DFT results

bare TiN(100) surface, reaction [C6H6N]* + Mo(CO)6 → [C6H6N]Mo(CO)5* + CO at a full inhibitor layer of aniline (bound by aniline → C6H6N* + ½ H2; 4.5 per nm²), less one molecule per cell,, 1.78 nm² cell by rev-vdW-DF2//r²SCAN+rVV10 (remark: not checked against measurements; its electronic state is in doubt) => activation barrier (from the adsorbed state) 1.64 eV
bare copper(111), reaction C8H20NSi* + H2 → SiMe2(nBu)(NMe2) + H* at a full inhibitor layer of butyl(dimethylamino)dimethylsilane (bound by SiMe2(nBu)(NMe2) → SiC8H20N* + ½ H2; 1.3 per nm²), 1.48 nm² cell by RPBE//r²SCAN+rVV10 (remark: r2SCAN+rVV10 missed its lab check on layers' densities and losses) => activation barrier (from the adsorbed state) 0.85 eV, transition-state energy (relative to the separated reactants) 0.88 eV, largest barrier from a minimum on the path itself 0.94 eV, reaction energy (from the separated reactants to the adsorbed products) -1.16 eV, reaction energy (from the separated reactants to the separated products) -2.06 eV, desorption energy of the gaseous product -0.90 eV
amorphous HfO2 bearing 6.7 fluorine atoms per square nanometer, reaction F* + Hf(NEtMe)4 → NEtMe* + HfF(NEtMe)3 (Hf(NEtMe)4 = tetrakis(ethylmethylamido)hafnium), 1.19 nm² cell by ωB97M-V//r²SCAN+rVV10 (remark: r2SCAN+rVV10 missed its lab check on barriers; a higher saddle may lie on the way; crowded by its periodic images; one patch of a glass that a learned potential made; the slab has a lower form) => activation barrier (from the adsorbed state) 0.59 eV, transition-state energy (relative to the separated reactants) -2.44 eV
bare tungsten(110), reaction C2H5S* → C2H5* + S* at a full inhibitor layer of diethyl disulfide (bound by Et2S2 → 2 C2H5S*; 2.7 per nm²), 1.48 nm² cell by RPBE//r²SCAN+rVV10 (remark: r2SCAN+rVV10 missed its lab check on layers' densities and losses) => activation barrier 0.42 eV
α-cristobalite SiO2(101) surface with 4.9 Cl atoms per nm², reaction MoCl5 → MoCl4(Cl)* + Cl* (in which the surface's Si-Cl bond parts, with what it took from the surface in brackets), 1.63 nm² cell by optB88-vdW//r²SCAN+rVV10 (remark: r2SCAN+rVV10 missed its lab check on barriers) => activation barrier (from the adsorbed state) 1.35 eV, transition-state energy (relative to the separated reactants) 0.82 eV
β-Si3N4(0001) with 6.0 OH and 6.0 NH per nm², carrying the product of Mo(cht)(CO)3 → Mo(cht)(CO)2* + CO, reaction Mo(cht)(CO)2* + H2 → Mo(cht)(CO)2(H2) (which leaves the surface), 1.50 nm² cell by r²SCAN+rVV10 (remark: not checked against measurements; the precursor's own reaction is doubtful; the slab has a lower form) => activation barrier (from the adsorbed state) 0.64 eV, transition-state energy (relative to the separated reactants) 0.57 eV, reaction energy (from the separated reactants to the adsorbed products) 0.05 eV, reaction energy (from the separated reactants to the separated products) 0.78 eV, desorption energy of the gaseous product 0.73 eV
amorphous WO3 with 4.1 OH per nm² (a model of tungsten's native oxide), carrying the product of O-H* + Mo(NtBu)2(NMe2)2 → O-Mo(NtBu)2(NMe2)* + HNMe2, reaction Mo(NtBu)2(NMe2)* + H2 → MoH(NtBu)(NHtBu)(NMe2)*, 1.46 nm² cell by optB88-vdW//r²SCAN+rVV10 (remark: not checked against measurements; one patch of a glass that a learned potential made; the precursor's own reaction is doubtful) => activation barrier (from the adsorbed state) 1.68 eV, transition-state energy (relative to the separated reactants) 1.55 eV, reaction energy (from the separated reactants to the adsorbed products) -0.09 eV
disordered RuO2 layer on Ru(0001), with 3.8 OH per nm² (a model of ruthenium's native oxide), carrying the product of O-H* + MoF6 → O-MoF5* + HF, reaction MoF5* + H2 → MoHF4* + HF, 1.57 nm² cell by optB88-vdW//r²SCAN+rVV10 (remark: not checked against measurements; its electronic state is in doubt; one patch of a glass that a learned potential made; the precursor's own reaction is doubtful) => activation barrier (from the adsorbed state) 1.33 eV, transition-state energy (relative to the separated reactants) 1.18 eV
Si(100)-(2×1), with one OH and one H on each dimer, and every OH on the same side of the row, reaction O-[C3H9Si]* + MoCl5 → O-MoCl4* + [C3H9Si]Cl at a full inhibitor layer of (dimethylamino)trimethylsilane (bound by SiMe3(NMe2) + H* → SiC3H9* + C2H7N; 3.4 per nm²), less one molecule per cell,, 1.18 nm² cell by r²SCAN+rVV10 (remark: not checked against measurements; an electron may have moved between the precursor and the surface; an unconfirmed saddle; its electronic state is in doubt) => activation barrier (from the adsorbed state) 2.15 eV
amorphous Al2O3 with 7.2 OH per nm², carrying the product of O-H* + MoO2Br2 → O-MoO2Br* + HBr, reaction MoO2Br* + H2 → MoHOBr(OH)*, 1.11 nm² cell by HSE06-D3(BJ)//r²SCAN+rVV10 (remark: not checked against measurements; one patch of a glass that a learned potential made; the slab has a lower form) => activation barrier (from the adsorbed state) 1.70 eV, transition-state energy (relative to the separated reactants) 1.57 eV, reaction energy (from the separated reactants to the adsorbed products) 0.24 eV
amorphous MoO3 with a surface OH density of 4.1 per nm², a proxy for native molybdenum oxide, with the product of O-H* + MoF6 → O-MoF5* + HF in place, reaction MoF5* + H2 → MoHF4* + HF, 1.46 nm² cell by rev-vdW-DF2//r²SCAN+rVV10 (remark: not checked against measurements; from a constrained structure, not a true saddle; one patch of a glass that a learned potential made; the precursor's own reaction is doubtful) => activation barrier (from the adsorbed state) 1.57 eV, transition-state energy (relative to the separated reactants) 1.49 eV
bare C54-phase TiSi2(001), reaction HfCp(OMe)3 → C8H13HfO3* + H* (by C-H scission; HfCp(OMe)3 = (cyclopentadienyl)trimethoxohafnium), 1.57 nm² cell by r²SCAN+rVV10 (remark: this method missed its lab check on barriers; other bonds change too; the slab has a lower form) => activation barrier (from the adsorbed state) 0.97 eV, transition-state energy (relative to the separated reactants) -2.57 eV